{"compound": "Bi2Sb2S3Te3", "space_group": "P2/m", "system": "sheet, 2 layers", "method": "vdW-DF-cx", "ionization potential [eV]": 5.1}
{"compound": "BaCuGa3", "space_group": "I4mm, no. 107", "system": "neutral H_i, supercell of 25 atoms", "method": "r²SCAN", "density of states within about 0.4 eV of the Fermi level [states/eV per atom]": 0.391}
{"compound": "ScTaRuIr", "space_group": "F-43m", "method": "optB88-vdW", "density of states within about 0.4 eV of the Fermi level [states/eV per atom]": 0.852}
{"compound": "CuGe2LaRh", "space_group": "I-4m2, no. 119", "method": "GGA-PBEsol", "calculated band gap [eV]": 0.0}
{"compound": "MgRh3Zn2O8", "space_group": "R-3m", "system": "neutral Rh vacancy, 28-atom cell", "method": "HSE06", "density of states within about 0.4 eV of the Fermi level [states/eV per atom]": 0.260}
{"compound": "AgPt2", "space_group": "P3, no. 143", "system": "Au_Pt (site 1 of 4), 1 of 24 replaced", "method": "r²SCAN", "substitution energy [eV]": 0.1}
{"compound": "boron oxide-II(010) slab", "system": "4.6 Å slab", "method": "PET-OMAD-S (machine-learned potential)", "surface energy [J/m2]": 0.7, "experiment": "B2O3 (phase not stated): mean surface energy = 0.096 J/m² (solid)"}
{"compound": "ordered PtS0.75Se0.75Te0.5", "space_group": "P1, no. 1", "system": "Bi_Te (site 1 of 2), 1 of 4 replaced", "method": "SevenNet-l3i5 (machine-learned potential)", "remark": "doubtful: it includes the strain energy of another functional's geometry", "substitution energy [eV]": 0.2}
{"compound": "RuI3 (ruthenium(III) iodide)", "space_group": "P-31m, no. 162", "system": "neutral V_Ru, supercell of 24 atoms", "method": "r2SCAN+D3(BJ)", "remark": "doubtful: the smearing may have much effect on the result", "net spin moment of the cell [μB]": 7.523}
{"compound": "AgIrRu6", "space_group": "P4/mmm, no. 123", "method": "vdW-DF-cx", "density of states within about 0.4 eV of the Fermi level [states/eV per atom]": 1.192}
{"compound": "RaO (radium oxide)", "space_group": "P6_3/mmc, no. 194", "method": "r2SCAN+SOC", "calculated band gap [eV]": 2.5}
{"compound": "AgAuS4SnSr", "space_group": "C2, no. 5", "method": "LDA", "remark": "doubtful: it includes the strain energy of another functional's geometry", "energy of mixing from SrAu2SnS4 and SrAg2SnS4 in the I222 structure [meV/atom]": 2.223}
{"compound": "HfAl2Ga", "space_group": "F222", "method": "LAK", "remark": "doubtful: it includes the strain energy of another functional's geometry", "energy of mixing from HfGa3 and HfAl3 in the I4/mmm structure [meV/atom]": 11.70}
{"compound": "YInO3 (yttrium indium oxide)", "space_group": "Pnma, no. 62", "system": "Hg_In, 1 of 8 replaced", "method": "HSE06", "lattice constant a [Å]": 5.763, "lattice constant b [Å]": 8.299, "lattice constant c [Å]": 5.460, "mean distance from the doped site to its 6 nearest neighbours [Å]": 2.255, "change in volume per atom [%]": 1.353}
{"compound": "marcasite-type nickel diselenide", "method": "HSE06", "remark": "doubtful: it includes the strain energy of another functional's geometry", "formation energy [eV/atom]": -0.2, "experiment": "NiSe2 (Pa-3): formation enthalpy = -108.78 kJ/mol"}
{"compound": "ordered YTa0.5Nb0.5Se4", "space_group": "C2, no. 5", "method": "AM05", "remark": "doubtful: it includes the strain energy of another functional's geometry", "energy of mixing from YNbSe4 and YTaSe4 in the C2/c structure [meV/atom]": -0.174}
{"compound": "Ag2AlS4Tl", "space_group": "I-4, no. 82", "system": "Ge_Al, 1 of 4 replaced", "method": "LDA", "remark": "doubtful: it includes the strain energy of another functional's geometry", "substitution energy [eV]": 2.6}
{"compound": "MoSi2Zr2", "space_group": "P4/mbm, no. 127", "system": "neutral V_Zr, 30-atom supercell, elemental reference states", "method": "HSE06", "remark": "doubtful: it includes the strain energy of another functional's geometry", "formation energy [eV]": 5.2}
{"compound": "HNa2PZn(100) slab", "space_group": "P2_1/m, no. 11", "system": "6.0 Å slab", "method": "HSE06", "ionization potential [eV]": 2.5}
{"compound": "ordered In0.75Al0.25Sb(11-20) slab", "space_group": "P3m1, no. 156", "system": "6.8 Å slab", "method": "GGA-PBEsol", "surface energy [J/m2]": 0.4}
{"compound": "Ir5W4Zn(101) slab", "space_group": "P4/mmm, no. 123", "system": "11.0 Å slab", "method": "HSEsol", "work function [eV]": 4.5}
{"compound": "S7SeSn3Ti", "space_group": "Pm, no. 6", "system": "freestanding sheet, 1L", "method": "HSE06+D3", "calculated smallest direct gap [eV]": 1.585}
{"compound": "AgInSnSe4", "space_group": "Imma", "method": "PET-OMAD-S (machine-learned potential)", "bulk modulus [GPa]": 58}
{"compound": "Ca2O3Zn(010) slab", "space_group": "Immm, no. 71", "system": "14.0 Å slab", "method": "LDA+U", "surface energy [J/m2]": 0.8}
{"compound": "AgPd2Zn6(10-10) slab", "space_group": "P-62m, no. 189", "system": "19.2 Å slab", "method": "r²SCAN", "work function [eV]": 4.6}
{"compound": "CoNiTi2", "space_group": "Amm2, no. 38", "method": "HSE06", "calculated band gap [eV]": 0.0}
{"compound": "AgCd2GaSe4", "space_group": "I-42m, no. 121", "system": "Ge_Ga, 1 of 5 replaced", "method": "r2SCAN+D3(BJ)", "remark": "doubtful: the moment doesn't fit the electron count, so bands are partly filled on this k-mesh", "calculated widest gap near the Fermi level [eV]": 0.575, "calculated gap between filled and empty levels [eV]": 0.000, "experiment": "undoped AgCd2GaSe4 (phase not stated): band gap = 1.7 eV (293 K, approximate value)"}
{"compound": "ordered InP0.5As0.5(010) slab", "space_group": "Pmc2_1, no. 26", "system": "7.3 Å slab", "method": "HSE06", "mean distance to the nearest neighbour [Å]": 2.570, "distance between the film's outermost nuclei [Å]": 5.511, "shortest distance between two atoms [Å]": 2.543}
{"compound": "AlBGaP3", "space_group": "P3m1, no. 156", "system": "Ge_B (site 1 of 2), 1 of 6 replaced", "method": "HSE06", "calculated widest gap near the Fermi level [eV]": 0.342, "calculated gap between filled and empty levels [eV]": 0.000}
{"compound": "Au6Cu5Ni", "space_group": "Immm, no. 71", "method": "HSE06", "calculated band gap [eV]": 0.0}
{"compound": "Mg3Y", "space_group": "Pm-3m", "system": "neutral Y vacancy, 32-atom cell", "method": "HSE03", "remark": "doubtful", "density of states within about 0.4 eV of the Fermi level [states/eV per atom]": 0.710}
{"compound": "ordered Sn0.1Ge0.2Si0.7", "space_group": "P1, no. 1", "system": "neutral V_Si (site 6 of 7), supercell of 30 atoms", "method": "r²SCAN", "remark": "doubtful: the moment doesn't fit the electron count, so bands are partly filled on this k-mesh", "calculated gap between filled and empty levels [eV]": 0.000}